Computed values

- Sr₄ZrPb₃O₁₂ (P1̄, no. 2): mBEEF (remark: doubtful: it includes the strain energy of another functional's geometry) energy relative to the composition-weighted average of SrZrO₃ and SrPbO₃ in their Pnma forms 2.706 meV atom⁻¹